Compound & Symmetry & Theory & Remark & Result \\
\hline
AuZn(100)/MgO(100) interface & - & r2SCAN+rVV10 & this method failed a lab check: work of separation & work of separation 0.801 J/m² \\
TaSi2(10-10)/SnO2(100) interface & - & r2SCAN+rVV10 & - & shortest distance across 1.67 Å; interface dipole -2.67 eV \\
tetragonal BeZn2P2 & P4_2/nmc, #137 & DFT-r2SCAN & - & bulk modulus 84 GPa \\
orthorhombic Zn2MnO3 & Cmc2_1, #36 & DFT-r2SCAN & - & shear modulus 34 GPa; Young's modulus 93 GPa \\
interface between Pt(001) and ThO2(110) & - & r2SCAN+rVV10 & - & spacing 2.26 Å \\
P-3m1 CaI2(0001) on R-3c Fe2O3(0001) & - & r2SCAN+rVV10 & - & work of separation 0.361 J/m²; shortest distance across 2.80 Å; interface dipole -0.346 eV \\
1L WS2/As(0001) & - & r2SCAN+rVV10 & - & unrelaxed work of separation 0.264 J/m²; spacing 3.40 Å; work function of the contact 4.53 eV; change of vacuum level on adding the sheet -0.0858 eV \\
tetragonal ZrO2(100)/BiO2(100) & - & r2SCAN+rVV10 with HSE06 band edges & - & valence offset (film less substrate) -0.205 eV; conduction offset (film less substrate) 3.18 eV \\
Mg(0001)/SiGe(110) interface & - & r2SCAN+rVV10 & - & shortest distance across 2.65 Å; interface dipole -0.891 eV \\
BaSnO3(100)/As2Se3(010) & - & r2SCAN+rVV10 with HSE06 band edges & - & valence offset (film less substrate) -1.08 eV; conduction offset (film less substrate) -0.459 eV \\
VB2(10-12)/GaSb(110) interface & - & r2SCAN+rVV10 & this method failed a lab check: work of separation & work of separation 2.20 J/m² \\
Sc on Ge(111) & - & r2SCAN with HSE06 band edges & this method failed a lab check: a barrier's change between two nitrides or other such compounds on Si or Ge & electron barrier 0.319 eV; hole barrier 0.334 eV \\
Fm-3m NaCl(100) on P4/mmm K2PtCl4(111) & - & r2SCAN+rVV10 with HSE06 band edges & - & valence offset (film less substrate) -1.46 eV; conduction offset (film less substrate) 2.16 eV \\
beta-molybdenum diboride & - & DFT-r2SCAN & - & net moment 0.00 μB/atom \\
Co2Al9(001)/PbF4(001) interface & - & r2SCAN+rVV10 & - & shortest distance across 1.68 Å; interface dipole -4.04 eV \\
rhombohedral yttrium orthoscandate & R-3, #148 & DFT-r2SCAN & - & electronic permittivity by r2SCAN 4.12 \\